Task: estimate the SevenNet-0 (machine-learned potential) result for the (0001) rhombohedral Fe4CoAl2 surface (R-3m, no. 166) (thickness t = 11.5 Å).
Answer: γ_surf 2.69 J m-2

Q: What does vdW-DF2 give for the (110) surface of Ca2La3Ir2 (C2/m) (7.5 Å film)?
A: The average DOS within approximately ±0.2 eV of the Fermi level is 0.993 states/eV per atom.

Q: What does r2SCAN give for the (100) monoclinic LiBaGaP2 surface (C2/m, no. 12) (thickness t = 10.8 Å)?
A: The ionization potential is 3.31 eV.

Q: What does HSE06 give for monoclinic ordered CdS0.6Te0.4 (Cm, no. 8)?
A: The calculated largest spacing between adjacent energy levels near the Fermi level is 1.307 eV and the calculated HOMO-LUMO gap is 1.307 eV.
In the lab, CdS0.6Te0.4 (alloy) shows an optical gap of 1.54 eV (film, direct allowed transition, Tauc plot).

Task: estimate the r2SCAN result for the (110) cubic MgPtPdAl surface (F-43m, no. 216) (thickness t = 4.4 Å).
Answer: electron work function 4.21 eV

Task: estimate the HSE06 result for Ge on the C site in tetragonal Ti2C (I41/amd, no. 141) (1 out of 8).
Answer: energy of substitution 3.66 eV

Task: estimate the r2SCAN result for a neutral missing Y atom in trigonal Y2ZrZn3 (P-3m1, no. 164) (36-atom simulation cell).
Answer: maximum host-atom displacement 0.701 Å

Q: What does r2SCAN give for LaAu4Ag2 (I4/mmm)?
A: The average DOS within approximately ±0.4 eV of the Fermi level is 0.452 states/eV per atom.

Q: What does HSE06 give for orthorhombic Hf3Zr2Mn (Cmmm, no. 65)?
A: The calculated E_g is 0.00 eV.

Q: What does r2SCAN give for the (010) surface of MgGa5 (C2/m) (8.0 Å film)?
A: The average DOS within approximately ±0.2 eV of the Fermi level is 0.365 states/eV per atom.

Q: What does GFN1-xTB (tight binding) give for monoclinic ordered Sn0.5Ge6.5C (Cm, no. 8)?
A: The average DOS within approximately ±0.4 eV of the Fermi level is 0.133 states/eV per atom.

Task: estimate the HSE06 result for Nb substituting for Th in K2BaThS4 (P2/m) (1 in 4).
Answer: calculated HOMO-LUMO gap 1.891 eV, total spin moment per cell 1 μ_B and maximum local spin moment 0.778 μ_B

Q: What does HSE12s give for Zr3AlSe (Cmcm)?
A: The V/N is 21.3 Å^3/atom.

Q: What does MACE-MPA-0 (machine-learned potential) give for rhombohedral B12SbP (R3m, no. 160)?
A: The heat of formation is -0.04 eV/atom.

Q: What does r2SCAN give for monoclinic MgLu3Rh3ZnCu (Pm, no. 6)?
A: The crystal density is 10.01 g/cc, the mean NN distance is 2.671 Å, the lattice constant a is 6.970 Å, the lattice parameter b is 3.886 Å, the c-axis lattice parameter is 6.972 Å and the cell angle beta (conventional cell) is 119.9 degrees.

Task: estimate the r2SCAN result for Cd on the Cu site in C16 Al2Cu (12.5% Cd doping).
Answer: average DOS within approximately ±0.4 eV of the Fermi level 0.313 states/eV per atom

Task: estimate the vdW-DF3-opt1 result for an isolated sheet of HfSn2S2Se4.
Answer: calculated largest spacing between adjacent energy levels near the Fermi level 0.304 eV and calculated HOMO-LUMO gap 0.304 eV

Q: What does r2SCAN+D3(BJ) give for a neutral Cu interstitial in monoclinic ordered GaTe0.375Se0.625 (Cm, no. 8) (32-atom supercell, elemental reference states)?
A: The formation enthalpy is 1.94 eV.

Task: estimate the HSE06+D3(BJ) result for a neutral O interstitial in monoclinic In7GaSe6S2 (Pm, no. 6) (32-atom simulation cell).
Answer: calculated largest spacing between adjacent energy levels near the Fermi level 1.512 eV and calculated HOMO-LUMO gap 1.512 eV

Task: estimate the HISS result for the (110) triclinic BaSr2CrF8 surface (P-1, no. 2) (thickness t = 10.6 Å).
Answer: calculated E_g 5.73 eV

Task: estimate the r2SCAN result for a neutral missing S atom in rhombohedral Ca2S (R-3m, no. 166) (supercell size: 24 atoms, chemical potential limit: Ca-rich).
Answer: formation enthalpy 0.44 eV

Task: estimate the PBEsol result for hexagonal Sc6AgTe2 (P-62m, no. 189).
Answer: heat of formation -0.66 eV/atom

Task: estimate the r2SCAN result for Co on the Si site (site 5 of 5) in monoclinic Sn6Si5C (Cm, no. 8) (1 out of 15).
Answer: average DOS within approximately ±0.4 eV of the Fermi level 0.155 states/eV per atom

Q: What does optPBE-vdW give for a (10-10) thin film of KSrBi (about 10 Å thick, with arsenic in place of the outermost bismuth)?
A: The electron work function is 3.47 eV.